Simulation summary

Compound  Symmetry  Case  Theory  Result
Ni<sub>2</sub>Pd  I4/mmm  Au<sub>Ni</sub>, 1 in 18  DFT (PBE)  a 2.673 Å; lattice parameter c 10.71 Å; mean dopant–neighbour distance over the 12 closest atoms 2.668 Å; change in average atomic volume 2.170 %
Na2BiSbO4  C2  -  DFT (PBE)  a 7.519 Å; b-axis lattice constant 7.509 Å; lattice parameter c 5.814 Å; ρ 5.690 g cm⁻³; avg. NN distance r<sub>NN</sub> 2.143 Å; cell angle beta (conventional cell) 128.4 deg
ordered InAs<sub>0.5</sub>Sb<sub>0.5</sub>  P3m1  -  DFT (PBE)  a 4.525 Å; lattice parameter c 7.450 Å; ρ 5.358 g cm⁻³; avg. NN distance r<sub>NN</sub> 2.734 Å; mean In–neighbor distance (4 nearest neighbors) 2.780 Å
Ag<sub>3</sub>Co<sub>3</sub>Sb<sub>2</sub>  P4mm  Sn<sub>Sb</sub> (13-fold site), 25% Sn  DFT (PBEsol)  a 3.954 Å; lattice parameter c 7.949 Å; mean dopant–neighbour distance over the 13 closest atoms 2.890 Å; change in average atomic volume -0.490 %